Q: What does r2SCAN give for kyawthuite (BiSbO4)?
A: The rigidity modulus is 64 GPa and the modulus of elasticity in tension is 159 GPa.

Task: estimate the r2SCAN result for N1 Si1 Zr3 (space group Cmcm).
Answer: rigidity modulus 103 GPa and modulus of elasticity in tension 258 GPa

Task: estimate the r2SCAN result for C1 Pa1 Si2 V2 (space group I4/mmm).
Answer: rigidity modulus 70 GPa and modulus of elasticity in tension 182 GPa

Task: estimate the r²SCAN+rVV10 result for As1 Bi3 Sr8 Te2 (space group C2).
Answer: rigidity modulus 22 GPa and modulus of elasticity in tension 54 GPa

Task: estimate the r2SCAN result for O13 Ru4 Tl4 (space group Pmma).
Answer: rigidity modulus 83 GPa and modulus of elasticity in tension 210 GPa

Q: What does r²SCAN+rVV10 give for RbCdAs (space group P4/nmm)?
A: The rigidity modulus is 16 GPa and the modulus of elasticity in tension is 40 GPa.

Task: estimate the r2SCAN result for SrAl2C2 (space group P63/mmc).
Answer: rigidity modulus 99 GPa and modulus of elasticity in tension 234 GPa

Q: What does r2SCAN give for Mn4ScN5 (space group R-3m)?
A: The rigidity modulus is 109 GPa and the modulus of elasticity in tension is 276 GPa.